Calculated properties

With r²SCAN with HSE06 band edges, we obtain for O-site Cl (Cl(O)) in inverse spinel dizinc stannate in Imma, No. 74 (site 8h at 0 0.02 0.23, in the growth that favours it most) a formation energy (EF = Eg/2) of 0.15 eV.
With r2SCAN meta-GGA, we obtain for TiP3TeO12 in R3c, No. 161 a bulk modulus B of 80 GPa.
With r²SCAN+U, we obtain for CaCoO(AsO4) in P212121 a dE_g/dP of -22.2 meV/GPa, a calculated V(dE_g/dV) of 1.75 eV, a calculated logarithmic volume derivative of the minimum direct bandgap of 1.75 eV, a logarithmic derivative of the magnetic moment with respect to volume of 0.10 and a K of 79.0 GPa.
Calculations on the In0.1875Ga0.8125N/GaN heterojunction, coherently strained to (10−10)-oriented Mg0.3125Zn0.6875O with HSE06 + SOC (remark: this method failed a lab check: barrier for holes) yield a valence band offset (In0.1875Ga0.8125N relative to GaN) of 0.047 eV.
With r²SCAN + SOC, we obtain for Rb2MnH5 (rubidium manganese hydride) in P4/mmm, No. 123 an orbital contribution to the Mn magnetic moment with spins oriented along the c axis of -0.007 Bohr magnetons and an orbital moment μL of Mn for spins parallel to the a axis of 0.007 Bohr magnetons.
With r2SCAN meta-GGA, we obtain for the 197Au Mössbauer spectrum of Y2NiAu in Amm2 an Au Mössbauer ΔEQ of -2.66 mm/s, a gold electric field gradient (Vzz) of -23.6 ×10²¹ V/m² and a gold electric field gradient (EFG) asymmetry parameter of 0.61.
Calculations on amorphous Te-Se-Sb (37 at.% Se and 9 at.% Sb, balance Te) with r2SCAN meta-GGA yield a static relative permittivity of 28.227.
Calculations on recoil-free γ-ray resonance absorption by iridium-193 in AcHfIrO6 (actinium hafnium iridium oxide) in P312, No. 149 with r2SCAN meta-GGA yield an Ir Mössbauer ΔEQ of 3.36 mm/s, an iridium electric field gradient (Vzz) of 21.7 ×10²¹ V/m² and an iridium electric field gradient (EFG) asymmetry parameter of 0.08.
Calculations on intermetallic BaCaLa2Ir in P4/mmm, No. 123 with r2SCAN meta-GGA yield a lanthanum electric field gradient (Vzz) of -9.30 ×10²¹ V/m², a lanthanum electric field gradient (EFG) asymmetry parameter of 0.43, an absolute value of eQV_zz/h at the lanthanum nucleus of 46.3 MHz and a highest zero-field quadrupole resonance frequency of the La nuclei of 9.73 MHz.
With r²SCAN + SOC, we obtain for intermetallic Ta2Fe3Ir in P63/mmc, No. 194 a MAE/V of -9.85 MJ/m³ and a magneto-crystalline anisotropy energy E_MCA of -1.7 meV per magnetic atom.
With r²SCAN with HSE06 band edges, we obtain for antisite Ti on the Hf sublattice (Ti(Hf)) in hafnium titanate in I41/a, No. 88 (in the growth that favours it most) a formation energy (EF = Eg/2) of 0.67 eV.
Calculations on a native H interstitial (H(i)) in RbZn2(HPO4)(PO4) in P-1, No. 2 with HSE06 hybrid DFT yield a transition level (+/-) below Ec of 2.23 eV.
Calculations on Ca3In in P63/mmc with r2SCAN meta-GGA yield an indium electric field gradient (Vzz) of 1.34 ×10²¹ V/m², an absolute value of eQV_zz/h at the indium nucleus of 25.0 MHz and a highest zero-field quadrupole resonance frequency of the In nuclei of 4.16 MHz.
Calculations on InGaAsP in R3m, No. 160 with r²SCAN+rVV10 yield an rms displacement of P along c at 298 K of 0.095 Å and a √⟨u_⊥c²⟩ of P at 298 K of 0.091 Å.
Calculations on recoil-free γ-ray resonance absorption by gold-197 in intermetallic Ca2AgAu in P21/m, No. 11 with r2SCAN meta-GGA yield an Au Mössbauer ΔEQ of 1.46 mm/s, a gold electric field gradient (Vzz) of 13.4 ×10²¹ V/m² and a gold electric field gradient (EFG) asymmetry parameter of 0.44.
With r2SCAN meta-GGA, we obtain for the Nb–O complex (Nb(Hf)–O(i)) in baddeleyite-type hafnium(IV) oxide (remark: Nb_Hf–O_i(+1) is lower with its parts further apart) a metastable donor level (+/0) above Ev of 1.50 eV.
Calculations on Hg2MnTe3 in P3m1 with r²SCAN + SOC yield an orbital contribution to the Mn magnetic moment with spins oriented along [−0.17 −0.34 1] of 0.026 Bohr magnetons and an orbital contribution to the Mn magnetic moment with spins oriented along [0.50 1 0.04] of 0.020 Bohr magnetons.
Calculations on intermetallic Hf4MnCo3 in Pmmm, No. 47 with r²SCAN + SOC yield a MAE/V of 0.29 MJ/m³ and a magneto-crystalline anisotropy energy E_MCA of 0.076 meV per magnetic atom.
Calculations on SrIrO3 (strontium iridium oxide) in C2/c, No. 15 with r2SCAN meta-GGA yield an absolute value of eQV_zz/h at the iridium nucleus of 502 MHz and a highest zero-field quadrupole resonance frequency of the Ir nuclei of 257 MHz.
With r2SCAN meta-GGA, we obtain for recoil-free γ-ray resonance absorption by iridium-193 in Y2IrPdSi4 (yttrium iridium palladium silicide) in Amm2, No. 38 an Ir Mössbauer ΔEQ of -0.53 mm/s, an iridium electric field gradient (Vzz) of -3.39 ×10²¹ V/m² and an iridium electric field gradient (EFG) asymmetry parameter of 0.32.
With r²SCAN+U, we obtain for 6H-perovskite Ba3NiIr2O9 an absolute value of eQV_zz/h at the iridium nucleus of 87.0 MHz and a highest zero-field quadrupole resonance frequency of the Ir nuclei of 43.5 MHz.
Calculations on recoil-free γ-ray resonance absorption by iridium-193 in RbCoIrS3 (rubidium cobalt iridium sulfide) in P21/m, No. 11 with r2SCAN meta-GGA yield an Ir Mössbauer ΔEQ of 0.74 mm/s, an iridium electric field gradient (Vzz) of 4.22 ×10²¹ V/m² and an iridium electric field gradient (EFG) asymmetry parameter of 0.91.
Calculations on Cs3Mo6O2(PO4)2(P2O7)4 in P-1, No. 2 with r2SCAN meta-GGA yield a spin wave stiffness parameter Dsw of 33 meV Å² and an exchange stiffness A of 0.20 pJ/m.
With r²SCAN with HSE06 band edges, we obtain for antisite Si on the N sublattice (Si(N)) in beta-trisilicon tetranitride (site 2c at 1/3 2/3 0.25) (remark: further charges may be stable) a triple donor level (3+/2+) above Ev of 0.26 eV.